DFT results

Within PBE0-D3(BJ) on r2SCAN+rVV10 geometries, one Cl2 molecule in densified amorphous SiO2 (remark: not checked against measurements; the glass is a bond-switching model; for the intact gas, which may also react with the glass) is found to have a solution energy at the most stable site (relative to the free gas, negative if bound, median of 5 cells) of 0.31 eV.